DFT results

GGA-PBEsol predicts that SrZn2AlGe [Fmm2] (remark: doubtful: it relaxed to a cell whose proportions differ from the given one's by over 8%) has an electronic DOS in a window of about ±0.4 eV centered on the Fermi energy of 0.237 states/eV per atom and a maximum zone-centre vibrational frequency of the computational cell of 326.3 cm^-1.
LAK gives SrPbAlNbO6 [F-43m] (remark: doubtful) a direction-averaged hole mass m_h (harmonic mean) of 1.439 m_e.